DFT results

tetragonal In1 S4 Sb1 Tl2 [I-42m, tetragonal] | PBE (remark: doubtful: the cell and its end members may not have kept one structure) | E_mix (ref. Tl3SbS4 and In3SbS4, both I-43m): 0.696 meV per atom